DFT results

With r2SCAN, we obtain for PtCuAl$_4$ intermetallic [P4/mmm, No. 123] a mean energy of a set of vacancies of 1.96 eV.

Calculations on ThMgAu$_2$ intermetallic [Fm$\bar{3}$m, No. 225] with r2SCAN yield a formation energy of -0.7 eV per atom.

With r2SCAN, we obtain for Sr$_3$RhSn$_3$ intermetallic [C2/m, No. 12] a density of 5.64 g/cm³, an energy above competing phases of 29 meV/atom, a cohesive energy of 3.67 eV/atom and a states at Fermi level of 0.52 per eV per atom.

Calculations on the platinum boride PtB [R$\bar{3}$m, No. 166] with r2SCAN+D4 yield a density of 14.84 g/cm³, an energy above competing phases of 14 meV/atom and a states at Fermi level of 0.17 per eV per atom. When PtB (hexagonal, P63/mmc) is measured, the density is 17.25 g/cm³ (theoretical density from lattice).

Calculations on the cobalt indium nitride Co$_7$InN$_2$ [Fm$\bar{3}$m, No. 225] with r2SCAN yield a density of 8.63 g/cm³, an energy above competing phases of 84 meV/atom, a cohesive energy of 4.44 eV/atom and a states at Fermi level of 0.63 per eV per atom.

With r2SCAN, we obtain for Cl$_4$Rb$_2$Se [P4/mmm, No. 123] a density of 2.78 g/cm³, an energy above competing phases of 31 meV/atom and a cohesive energy of 2.77 eV/atom.

Calculations on LiSr$_2$Ga$_7$ intermetallic [P$\bar{4}$m2, No. 115] with r2SCAN yield a density of 5.34 g/cm³, an energy above competing phases of 17 meV/atom, a cohesive energy of 2.98 eV/atom and a states at Fermi level of 0.26 per eV per atom.

Calculations on Pd8Au2Tl [C2/m] with r2SCAN yield a formation energy of -0.1 eV per atom.